First-principles data

CoPdSi in P-62m, Ge substituting for Si (next to 6 Co and 3 Pd), 1 in 9; DFT (PBEsol); density of states within about 0.4 eV of the Fermi level 0.813 states/eV per atom; spin polarisation near the Fermi level -31.47 %; largest spin moment on one atom 0.490 μB